DFT results

antiferrodistortive STO, Ag atom occupying a Ti lattice site, charge -1, spin 1, about C1 symmetry, nucleus: Sr with 12 O at 2.60 to 2.98 Å, 3.37 Å from the atom with the most spin, mean of 4 alike
functional: HSE06
remark: some of the distortion may be the host's own; the isotropic part lacks core polarization
principal ⁸⁷Sr hyperfine value (smallest in size): 0.54 MHz
principal ⁸⁷Sr hyperfine value (middle in size): 0.60 MHz
principal ⁸⁷Sr hyperfine value (largest in size): 0.61 MHz